First-principles data

The Si_Ge–Hᵢ complex in germanium-I (lowest-energy configuration for each charge state) was studied in r²SCAN, where its min eig(P_ij), elastic dipole tensor, q = +1, E_F − E_VBM = 0 (positive for expansion) equals 2.8 eV, its middle principal elastic dipole moment at charge +1, Fermi level at VBM (sign convention: positive expands the crystal) equals 2.8 eV and its maximum principal elastic dipole, charge +1, E_F − E_VBM = 0 (positive for expansion) equals 7.3 eV. A surface Zn atom (bonded to 3 O, and to Cl of the adsorbate; 1.4 Å below the adsorbate-free surface's top heavy atom; Zn-O 1.92 to 1.96 Å, Zn-adsorbate Cl 2.41 Å) beside intact adsorbed HfCl4 on hydroxylated (0001) surface of wurtzite ZnO with 5.6 bridging OH groups per nm² (coverage = 0.92/nm2) was studied in r2SCAN on r2SCAN+rVV10 geometries (remark: the slab has an unscreened polarization field; a bond of the surface opens), where its net Bader charge of the zinc atom in the ground state equals 1.25 e and its Zn Bader charge (core-hole state, incl. hole charge) equals 1.83 e. silicon and titanium co-doped o-HfO₂ (Pbcn), dopant contents 3.12% Si and 3.12% Ti of cation sites (stress-free, Hf₃₀SiTiO₆₄ SQS supercell, one configuration) was studied in r2SCAN+rVV10, where its volume per cation equals 35.67 Å3. The Ti_Al–Hᵢ complex in w-aluminium nitride (total magnetic moment 1 μB for q = +1 and 0 μB for q = 0, metastable configuration at q = 0) was studied in r²SCAN (remark: one charge is never the lowest (negative U); a lower electronic state was found), where its configuration-coordinate difference ΔQ between the q = +1 and q = 0 equilibrium geometries equals 2.13 amu^½ Å and its largest single-atom relaxation between charge states +1 and 0 equals 0.23 Å. Within LDA, polar orthorhombic ZrO₂ (space group Pca2_1) with 6.25% of the cations replaced by La and 6.25% by Ta ((001) film, -2% biaxial strain, Zr₂₈La₂Ta₂O₆₄ SQS cell, homogeneous polarization switching via the tetragonal phase) (remark: the same calculation in r2SCAN+rVV10 missed its lab check; real films switch at far lower fields) is found to have an intrinsic switching field from the maximum slope of the energy path, forward of 7.8 MV/cm and a homogeneous-switching coercive field from the path's steepest slope, backward of 7.2 MV/cm. Within optB88-vdW//rev-vdW-DF2, RhCl(PF₃)₂(ads) → RhCl(PF₃)(ads) + PF₃(ads) on Rh(100) (remark: the same calculation in rev-vdW-DF2 missed its lab check; it probably has a faster way to split) is found to have a transition-state energy referenced to the vapor-phase reactant of -3.95 eV. originally adsorbate-free Si(111) in the (2×2) adatom/rest-atom reconstruction, with 7.8 Cl nm⁻² added by adsorption (cell area 1.53 nm²) was studied in RPBE//r2SCAN+rVV10 (remark: a rebuilt layer, which a real surface needn't reach; r2SCAN+rVV10 missed its lab check on level shifts), where its surface-modification-induced change in vacuum level relative to the electrostatic potential at the slab center equals 0.81 eV. A surface Cu atom (bonded to 9 Cu, and to N of the adsorbate; 0.2 Å above the adsorbate-free surface's top heavy atom) beside intact adsorbed SiH2(NEt2)2 on bare Cu(111) surface (coverage = 0.67/nm2) was studied in PBEsol ΔSCF on r2SCAN+rVV10 geometries (remark: its lab check passed, but had no case like this), where its binding energy of the Cu 2p3/2 photoemission line (zero at the Fermi level, calibrated using one measured line) equals 932.56 eV and its Cu 2p3/2 BE shift from the substrate signal equals -0.25 eV. The reaction O-Zr(NEt2)3* + H2O → O-Zr(NEt2)2(OH)* + HNEt2 (co-reactant's ligand exchange; following O-H* + Zr(NEt2)4 → O-Zr(NEt2)3* + HNEt2; the grafted Zr is bonded to two O of the surface) on hydroxylated m-ZrO₂(1̄11) surface with 4.5 nm⁻² of bridging OH (simulation cell of area 1.33 nm²) was studied in rev-vdW-DF2//r2SCAN+rVV10 (remark: r2SCAN+rVV10 missed its lab check on barriers; other bonds change too; the barrier may be largely the molecule's release from another site), where its reverse barrier from the adsorbed products equals 0.93 eV. Within HSE06 on r2SCAN geometries, an O atom (bonded to 2 In and 1 Ga; 3.11 Å from the defect) at interstitial H (charge -1; as a hydroxyl; nearest metals In at 2.6 Å, Ga at 2.7 Å, In at 2.8 Å, Ga at 2.8 Å and In at 2.8 Å) in amorphous In-Ga-Zn oxide (In:Ga:Zn = 2:2:1) (remark: such values missed their lab check; a learned potential made the glass; metals trap two of the electrons, and in HSE06 such forms are almost never as stable as charge +1; includes a lasting rearrangement of the glass) is found to have an electric quadrupole coupling constant C_Q of the O-17 nucleus of 4.82 MHz. the reaction H₂O₂ + GeF₂(OH)(GeH₃) → H₂O + GeF₂(OH)(OGeH₃) in aqueous solution (1 M in pure H2O, no dissociation, no explicit solvent waters) was studied in PBE0-D3(BJ)/SMD//B3LYP-D4 (remark: checked against only a few measurements), where its reaction Gibbs energy Δ_rG at 25 °C equals -325.3 kJ mol⁻¹. An O atom (bonded to 2 In and 1 Ga at 1.87 to 2.20 Å) in amorphous In-Ga-Zn oxide (In:Ga:Zn = 3:2:1) (defect-free, quenched sample 7) was studied in LAK on r2SCAN geometries (remark: such values missed their lab check; a learned potential made the glass), where its electric quadrupole coupling constant C_Q of the O-17 nucleus equals 4.40 MHz. The reaction Ti(SCH3)* + CH3SH(g) → Ti(SCH3)2* + H* (on O) at a top Ti atom (originally bonded to 5 O) on clean rutile TiO₂(110) surface (cell area 1.15 nm²) was studied in RPBE//r2SCAN+rVV10 (remark: not checked against measurements; a state may be metastable; sensitive to the slab's thickness), where its reaction energy of ligand uptake equals 0.74 eV. Within ωB97M-V/SMD//B3LYP-D4, the fifth transition state in the aqueous cleavage of the Hf-O bond of Hf(OH)3-OHf(OH)3 (a cluster model of HfO2) by H3PO4 (no further explicit waters, etchant at 1 mol/L, a path on which the metal first binds the new group; at this point: Hf-O breaks) is found to have a Hf-O Wiberg bond order (bond to the leaving group) of 0.07, a net atomic charge of the hafnium centre from intrinsic atomic orbitals of 1.79 e and a q_IAO(leaving O) of -0.81 e. The etch step Cl(g) → Cl (on its neighbour Si), with none of the surface's bonds parted (the first reaction of Cl• near the Ge-Si back bond of (*Si)2(*SiCl)GeCl) on Si₀.₅Ge₀.₅(100) 2×1 with a single Cl bonded to each dimer atom (near the site: one Si atom starts bonded to Si at 2.35, Ge at 2.38, Ge at 2.40, Ge at 2.40 Å, 1.22 nm² cell) was studied in rev-vdW-DF2//r2SCAN+rVV10 (remark: not checked against measurements; one random arrangement of the alloy; without the halogen atom's spin-orbit coupling), where its binding energy of the reactant on the surface before reaction (negative if bound) equals -0.44 eV. Within HSE06, S_C in carbon [Fd3̄m] (charge -1, spin 1/2, about C2v symmetry, nucleus: C with 4 C at 1.53 to 1.58 Å, 2.67 Å from the atom with the most spin, mean of 2 alike) (remark: probably depends on the cell's size) is found to have a principal ¹³C hyperfine coupling constant of smallest magnitude of 72.3 MHz, an intermediate-magnitude principal value of the ¹³C hyperfine tensor of 72.9 MHz, a principal ¹³C hyperfine coupling constant of largest magnitude of 74.3 MHz and a core polarisation term of the ¹³C isotropic HFCC of 1.63 MHz. Within r²SCAN, Hᵢ migration in TiTaN₂ [I4₁/amd] (maximum-energy saddle along the 3D diffusion path, nearest neighbours of H are 1 Ti, 1 Ta and 2 N) (remark: the real crystal is probably full of vacancies, unlike this ideal one; rough, from a coarse k-mesh) is found to have a relaxation volume of 5.5 Å3. Within HSE06 ΔSCF on r2SCAN+rVV10 geometries, a Si atom (in Cl5Si2; bonded to 3 Cl and Si) of reacted Si2Cl6 (split into Cl5FSi2 (with F from the slab, on Hf) and Cl (on Hf)) on amorphous HfO₂ with a surface fluorine density of 6.7 nm⁻² (coverage = 0.84/nm2) (remark: its lab check passed, but had no case like this; one small patch, and a learned potential made the glass; the surface is metastable, as it has a lower form; other products may be lower) is found to have a Si 2p3/2 BE (vs. E_vac of the adsorbate-free surface, one-point calibration to experiment) of 109.23 eV. the second transition state in the aqueous cleavage of the Si-C bond of SiF3-CH2Si(OH)3 (a cluster model of SiC or SiCO) by F⁻ (3 further explicit waters, etchant at 1 mol/L, associative path; at this point: Si-F forms and 3 H transfers) was studied in ωB97M-V/SMD//B3LYP-D4, where its Si-C Wiberg bond order (bond to the leaving group) equals 0.69, its net atomic charge of the silicon centre from intrinsic atomic orbitals equals 1.87 e, its q_IAO(leaving C) equals -1.17 e and its Wiberg bond order of the Si–F bond being formed equals 0.21. Sb on Ga's site in zinc-blende GaSb [F-43m] (charge 0, atom: Ga with 4 Sb at 2.65 Å, 4.4 Å from the defect) was studied in HSE06 ΔSCF on r2SCAN geometries (remark: such values missed their lab check, which had only other elements; one k-point can split like atoms by about 0.3 eV), where its Ga 2p core-level shift (CLS) referenced to the ideal bulk crystal equals 0.06 eV. Within r²SCAN, the Zn_Ga–V_O complex in monoclinic gallia (charge +1, on the O site with 3 Ga at 1.84 to 1.94 Å and the Ga site with 4 O at 1.84 to 1.87 Å, atom: O with 2 Ga at 1.82 to 1.90 Å and 1 Zn at 1.84 Å, 1.8 Å from the defect) is found to have a net Bader charge on O in the ground state of -1.28 e and a shift in the QTAIM atomic charge of O from its value in the defect-free crystal of 0.02 e. An O atom (bonded to 1 In and 3 Zn at 1.98 to 2.10 Å) in amorphous In-Zn-O with In:Zn = 1:5 (defect-free, melt-quenched sample 5) was studied in r2SCAN with semicore states (remark: such values missed their lab check; a learned potential made the glass; the sign means little, as η is near 1), where its electric quadrupole coupling constant C_Q of the O-17 nucleus equals 3.05 MHz. Within r²SCAN, one additional F atom incorporated in an amorphous Ti₄₇N₃₃O₂₀ matrix (energetically most favourable site in one cell, with titanium neighbours 2.07, 2.15 and 2.17 Å away, ZPVE omitted) (remark: not checked against measurements; the glass itself settled at a site, which makes this unsure; a most stable site has a host atom moved to another place, and a lower one may have been missed; a learned potential made the glass) is found to have a ΔE_sol per atom from F₂(g) at the lowest-energy site of -5.07 eV. the (101)[010] symmetric tilt grain boundary in C11b MoSi2 (laterally clamped tension normal to the boundary at 0 K, bicrystal with 30 sites, least width 3.2 Å, boundary spacing 15 Å, 450 eV energy cutoff, clean bicrystal length as gauge length, tension counted positive) was studied in RPBE, where its normal stress at 0% elongation equals 0.3 GPa, its normal stress at 3% elongation equals 11.3 GPa, its normal stress at 6% elongation equals 20.2 GPa, its normal stress at 9% elongation equals 27.2 GPa, its normal stress at 12% elongation equals 32.1 GPa and its normal stress at 15% elongation equals 34.9 GPa.